Computed values

1. α-cristobalite SiO$_2$(101) with a single-silanol density of 4.9 nm⁻², gain peak (mostly the scissor of NH2 bonded to Hf) in the infrared difference spectrum (after less before, reacting groups only, field normal to the surface, 20 cm-1 line width) of the step O-HfI3* + NH3 → O-HfI2(NH2)* + HI (earlier: HfI4 binds at O-H and loses I as HI), supercell cross-section 1.6 nm²: r2SCAN+rVV10 (remark: such values missed their lab check in r2SCAN+rVV10; the product may have lower forms) harmonic wavenumber 1532 cm-1
2. pristine W(110), band of the skeletal bend at C bonded to O, Ru and two W (mixed with the symmetric Ru-C stretch of CH2 bonded to C and Ru; 2 modes per cell) at the reacting site after the step Ru(dmbd)(CO)3 → Ru(dmbd)(CO)2* + CO* (dmbd = 2,3-dimethylbutadiene), supercell cross-section 1.1 nm²: DFT-PBEsol (remark: such values missed their lab check in r2SCAN+rVV10; the product may have lower forms) harmonic wavenumber (intensity-weighted mean) 381 cm-1
3. ZnTe in F-43m, interstitial H, charge +1, C3v symmetry, local vibrational mode: the highest of 2, mainly a stretch of Te-H: PBEsol at r2SCAN's lattice harmonic wavenumber (64-site cell, one k-point) 1824 cm-1
4. zincite (ZnO), pair made of oxygen-site nitrogen and zinc-site silicon, charge +1, Cs symmetry, local vibrational mode: the 8th highest of 10, in a phonon gap: DFT-r2SCAN (remark: its lab check passed, but had no case like this) harmonic wavenumber 359 cm-1, harmonic wavenumber (³⁰Si in place of ²⁸Si at the defect's Si) 358 cm-1, harmonic wavenumber (¹⁵N in place of ¹⁴N at the defect's N) 358 cm-1, harmonic wavenumber (¹⁸O in place of ¹⁶O at an O 1.69 Å from the defect's Si) 350 cm-1
5. β-Si$_3$N$_4$(0001) with 6.0 OH/nm² and 6.0 NH/nm², band of the antisymmetric Si-N stretch of NH bonded to two Si (mixed with the bend of OH bonded to Si; one mode per cell) at the reacting site after the step O-H* + HfCl4 → O-HfCl3* + HCl, supercell cross-section 1.5 nm²: DFT-PBEsol (remark: such values missed their lab check in r2SCAN+rVV10; the product may have lower forms) harmonic wavenumber 945 cm-1
6. α-CaF$_2$, pair made of fluorine-site oxygen and calcium-site yttrium, charge 0, C3v symmetry, local vibrational mode: the 2nd highest of 2, 2-fold degenerate: PBEsol at r2SCAN's lattice (remark: may lie within the host's longitudinal optical band) harmonic wavenumber 439 cm-1
7. AlN(10-10), with one OH on each top Al and one H on each top N, band of the antisymmetric Al-N stretch of NH bonded to three Al (one mode per cell) at the reacting site after the step O-H* + HfCl4 → O-HfCl3* + HCl, 0.9 nm² cell: HSE06-D3(BJ) (remark: the product may have lower forms) harmonic wavenumber 689 cm-1
8. a-InGaZnO$_4$ surface at a coverage of 6.9 OH/nm², band of the O-H stretch of OH bonded to Ga (one mode per cell) at the reacting site before the step O-H* + TiCl4 → O-TiCl3* + HCl, supercell cross-section 1.2 nm²: DFT-PBEsol (remark: such values missed their lab check in r2SCAN+rVV10; one small patch, and a learned potential made the glass) harmonic wavenumber 3717 cm-1
9. corundum (Al$_2$O$_3$), pair made of aluminum-site carbon and aluminum-site carbon, charge -2, Ci symmetry, local vibrational mode: the 3rd highest of 5, shared by the defect's C and C: HSE06 at r2SCAN's lattice (remark: its lab check passed, but had no case like this) harmonic wavenumber 1395 cm-1
10. wurtzite GaN in P63mc, B on Ga's site next to Mn on Ga's site, charge +2, Cs symmetry, local vibrational mode: the 2nd highest of 8 found about its light atoms: DFT-r2SCAN harmonic wavenumber 915 cm-1, harmonic wavenumber (¹⁰B in place of ¹¹B at the defect's B) 945 cm-1
11. zinc-blende GaP, pair made of phosphorus-site nitrogen and gallium-site zinc, charge -1, C3v symmetry, local vibrational mode: the highest of 2, 2-fold degenerate: HSE06 at r2SCAN's lattice harmonic wavenumber (64-site cell, one k-point) 534 cm-1
12. alpha-quartz GeO2 in P3121, Si on Ge's site, charge 0, C2 symmetry, local vibrational mode: the 6th highest of 10, in a phonon gap: DFT-r2SCAN (remark: its lab check passed, but had no case like this) harmonic wavenumber 661 cm-1, harmonic wavenumber (³⁰Si in place of ²⁸Si at the defect's Si) 654 cm-1